Calculated properties

According to RPBE//rev-vdW-DF2, the reaction Mo(C6H6)2* → Mo(cyclo[CCHCHCHCHCH])(C6H6)* + H* on Mo(110) precovered with 4.6 O per nm² (1.75 nm² cell) (remark: any barrier to entering the layer is left out) has an energy of the transition state relative to the gas-phase reactant of 0.84 eV.

At the optB88-vdW//rev-vdW-DF2 level, the reaction O2* → 2 O* on Ru(10-15) precovered with 8.9 O per nm² (1.35 nm² cell) (remark: the same calculation in rev-vdW-DF2 missed its lab check on clean surfaces' barriers; the layer rearranges into a higher form than its reference, and a lower one may exist; the search may have missed a lower arrangement of the layer; any barrier to entering the layer is left out) shows an energy of the transition state relative to the gas-phase reactant of -1.36 eV.